Simulation summary

Crystal, Space group, System, Method, Remark, Principal ⁹¹Zr hyperfine value (smallest in size) [MHz], Principal ⁹¹Zr hyperfine value (middle in size) [MHz], Principal ⁹¹Zr hyperfine value (largest in size) [MHz]
monoclinic ZrO2, No. 14, "fluorine in an interstitial position adjacent to hydrogen in an interstitial position, charge -1, spin 1/2, about C1 symmetry, nucleus: Zr with 7 O at 2.11 to 2.30 Å and 1 H at 2.43 Å, with the most spin", HSE06, "hardly checked against measurements for such a metal; this charge is never the stable one; much of the isotropic part may be the PAW potential's error; the isotropic part is numerically unsure by about 3 MHz; the orbital term is left out, and may be large; the isotropic part lacks core polarization", 43.2, 66.4, 83.4